DFT results

Q: What does r2SCAN give for Fe substituting for Mn in MnB (space group Cmcm) (1 in 12)?
A: The density of states within about 0.4 eV of the Fermi level is 0.352 states/eV per atom, the spin polarisation near the Fermi level is 7.52 %, the net spin moment of the cell is 25.45 μB and the largest spin moment on one atom is 2.347 μB.

Q: What does optPBE-vdW give for a Sb-on-Ge substitution (6-fold site) in Ca3Mg4Ge4 (space group C2/m) (1 in 12)?
A: The density of states within about 0.4 eV of the Fermi level is 0.185 states/eV per atom.

Q: What does HSE06 give for Pt8Ag (space group I4/mmm)?
A: The density of states within about 0.4 eV of the Fermi level is 0.804 states/eV per atom.

Task: estimate the optPBE-vdW result for a C-on-N substitution (site 2 of 6) in Zr4TiNbN6 (space group P3m1) (1 in 24) (remark: doubtful: the cells may differ in a second way, such as a distortion that only some of them made, so their differences needn't come from the stated change).
Answer: density of states within about 0.4 eV of the Fermi level 0.371 states/eV per atom

Task: estimate the LDA result for neutral antisite Ag on the Pt sublattice in MgPtPdAg (space group Pmmm) (32-atom cell).
Answer: density of states within about 0.4 eV of the Fermi level 0.375 states/eV per atom

Task: estimate the HSE06 result for Fe5Co3B4 (space group Cm).
Answer: density of states within about 0.4 eV of the Fermi level 0.282 states/eV per atom, spin polarisation near the Fermi level -19.32 % and largest spin moment on one atom 3.057 μB

Q: What does PBEsol give for a neutral Pt-on-Mo antisite (site 5 of 5) in WMo8Pt3 (space group P2/m) (24-atom cell)?
A: The density of states within about 0.4 eV of the Fermi level is 0.779 states/eV per atom.

Task: estimate the LDA result for a neutral missing Ag atom in AgIn4 (space group I4/mmm) (25-atom cell) (remark: doubtful).
Answer: density of states within about 0.4 eV of the Fermi level 0.410 states/eV per atom